According to ωB97M-V/SMD//B3LYP-D4, the aqueous cleavage of the Si-Si bond of SiF3-SiH2SiH3 (a cluster model of silicon) by F⁻ (3 further explicit waters, etchant at 1 mol/L, associative path) (remark: this method missed its lab check) has a first-intermediate (adduct) electronic energy relative to the free reactants of -97.9 kJ/mol, an E_el(TS2, Si–O forming) − E_el(separated reactants) of -80.0 kJ/mol, an E_el(INT2, adduct) − E_el(separated reactants) of -92.9 kJ/mol, an electronic energy of the third transition state relative to the separated reactants (Si-Si breaks) of -33.7 kJ/mol, a relative electronic energy of the third intermediate, post-cleavage with a new group bonded to the central atom, referenced to the infinitely separated reactants of -44.3 kJ/mol and an E(TS4) − E(separated reactants), 2 H transfers of -44.1 kJ/mol.